[HSE06] BN, sheet: electron affinity χ = 1.00 eV
[HSE06] trigonal In₃PAsSb (112̄0) surface (space group No. 156), 8.7 Å thick film: electron affinity χ = 3.71 eV
[PBEsol] sphalerite-type CdSe (110) surface, 8.6 Å thick film: electron affinity χ = 4.36 eV; vs expt.: CdSe (hexagonal, P63mc): electron affinity = 4.95 eV
[rev-vdW-DF2] monoclinic MnZnBr₄ (space group No. 10), sheet, N = 2 layers: electron affinity χ = 4.77 eV
[PBEsol+U] orthorhombic Zn₃S₂Se (100) surface (space group No. 44), 9.6 Å thick film: electron affinity χ = 3.63 eV
[TPSS] Ba₂SnO₄, (001) film, film thickness ~13 Å: electron affinity χ = 1.09 eV
[PBE] tetragonal ordered AlAs₀.₅Sb₀.₅ (100) surface (space group No. 115), 14.8 Å thick film: electron affinity χ = 4.34 eV
[HSE06@PBE] 4H-SiC (space group P63mc), (10-10) surface, 5.4 Å film, hydrogen-capped: electron affinity χ = 1.50 eV
[rSCAN] tetragonal SrAgSF (100) surface (space group No. 129), 8.1 Å thick film: electron affinity χ = 2.79 eV
[PBE+D3(BJ)] rhombohedral SbAsI₆ (space group No. 146), sheet, N = 2 layers: electron affinity χ = 3.97 eV
[HSE03] rhombohedral GeSb₂Te₄ (space group No. 160), sheet, layer count 1 (remark: doubtful): electron affinity χ = 4.17 eV
[PBEsol] ordered PtSe₀.₇₅S₁.₂₅, sheet (remark: doubtful): electron affinity χ = 4.40 eV
[r2SCAN] Sc5AlN6 (space group C2/m), (100) surface, 13.2 Å film: electron affinity χ = 2.94 eV
[HSEsol] ordered AlTe₀.₅Se₀.₅, Pb(Al) defect (next to 1 Al and 3 Te) in a sheet, on 1 of 18 sublattice sites (remark: doubtful): electron affinity χ = 3.96 eV
[HSE06@PBE] GaAs (110) surface, 4.0 Å thick film: electron affinity χ = 3.37 eV; vs expt.: electron affinity = 4.05 eV (single crystal, (110) face, cleaved surface)
[PBE] orthorhombic YPb₂TaO₆ (010) surface (space group No. 38), 12.4 Å thick film: electron affinity χ = 3.20 eV
[rev-vdW-DF2] monoclinic Sn₂PtSSe₅ (space group No. 8), sheet, N = 2 layers (remark: doubtful): electron affinity χ = 5.21 eV
[LDA] HfSSe (space group P21/m), sheet, 2 layers: electron affinity χ = 5.40 eV
[r2SCAN] monoclinic Cd₂P₃I (001) surface (space group No. 15), 7.4 Å thick film (remark: doubtful: a missing or small moment may come from starting with too little spin, or none): electron affinity χ = 4.67 eV
[r2SCAN] tetragonal SnPbS₂ (110) surface (space group No. 123), 14.6 Å thick film: electron affinity χ = 3.47 eV
[LDA] orthorhombic ordered Ga₀.₂Al₀.₈As (100) surface (space group No. 44), 4.0 Å thick film: electron affinity χ = 3.95 eV
[LDA] tetragonal ordered Cd₀.₂Zn₀.₈Se (100) surface (space group No. 119), 6.2 Å thick film: electron affinity χ = 3.98 eV
[PBEsol] rhombohedral ordered Sc₀.₅In₀.₅N (112̄0) surface (space group No. 166), 9.8 Å thick film: electron affinity χ = 3.81 eV
[PBE] trigonal PtS₂ (space group No. 164), sheet, N = 2 layers: electron affinity χ = 4.75 eV
[r2SCAN] PbCdTe2 (space group R-3m), (10-10) surface, 5.2 Å film: electron affinity χ = 3.92 eV
[LDA] CdSnO3, (0001) film, about 15 Å thick (on the ordered crystal's own axes): electron affinity χ = 5.11 eV
[HSEsol] InN (112̄0) surface, 7.1 Å thick film: electron affinity χ = 4.72 eV; vs expt.: InN (P63mc): electron affinity = 5.8 eV (approximate)
[PBE] ScInF6 (space group R-3), (10-10) surface, 8.1 Å film (remark: doubtful: the cells may differ in a second way, such as a distortion that only some of them made, so their differences needn't come from the stated change): electron affinity χ = 5.07 eV
[PBEsol] WSeTe, sheet (remark: doubtful): electron affinity χ = 3.90 eV
[TPSS] rhombohedral GaAlO₃ (112̄0) surface (space group No. 160), 7.7 Å thick film: electron affinity χ = 4.42 eV
[PBEsol] orthorhombic LiAlBr₄ (100) surface (space group No. 65), 12.6 Å thick film: electron affinity χ = 5.63 eV
[PBE0@PBE] monoclinic InGa₂Se₂S (space group No. 8), sheet, N = 2 layers (remark: doubtful): electron affinity χ = 3.54 eV